RPBE predicts that Ga diffusion along the coincidence interface of Rh(111) with O-terminated α-quartz SiO2(0001) (matched at 13:4 surface cells, rotated by 13.9°, SiO2 strained by -1.5% and -1.5%) (remark: the same calculation in r2SCAN missed its lab check; an idealized interface) has a segregation energy referenced to the solute's lowest-energy site in bulk Rh (negative values favor segregation) of -1.00 eV.
HSE06 gives H interstitial near the GeO2–Ge(111) interface (2.2 Å into the amorphous GeO2 from interface 1, bonded to 1 O at charge +1, bonded to 1 O at charge -1) (remark: one site in one model) an integrated spin density in charge state +1 of 0.00 Bohr magnetons, a shortest interatomic distance from the H atom to a bonded neighbour, O, charge state +1 of 1.023 angstrom and an IAO atomic charge of H for the defect in charge state +1 of 0.39 e.
ωB97M-V/SMD//B3LYP-D4 with 12 explicit outer waters gives the [Ni(NH3)(H2O)5]³⁺/[Ni(NH3)(H2O)5]²⁺ redox couple in water (remark: the method's mean absolute error on like measurements is 0.19 V) a standard potential E° vs. SHE of 2.57 V.
CCSD(T)//ωB97X-D3(BJ) predicts that dissociative electron capture by gaseous Fe(CO)5 to form the Fe(CO)4⁻ anion and neutral CO (remark: not checked against measurements; some of this molecule's thresholds have a large triples correction; spin-contaminated) has a thermochemical threshold at 0 K of -0.51 eV.